Simulation summary

r²SCAN ΔSCF on r²SCAN+rVV10 geometries run on hydroxylated monoclinic ZrO2(-111), with 4.5 bridging OH per nm², surface Zr atom (bonded to 6 O, and to I of the adsorbate; 1.6 Å below the adsorbate-free surface's top heavy atom) beside intact adsorbed EtI, coverage 0.75 per nm² (remark: its lab check passed, but had no case like this; less sure for a transition metal in a compound) finished: zirconium 3d5/2 core-electron binding energy shift (ΔCEBE) from the same level in the substrate = -0.26 eV, ΔBE_initial(Zr 3d5/2) vs. substrate peak = -0.31 eV, final-state term of ΔEB(Zr 3d5/2) relative to the substrate peak = 0.05 eV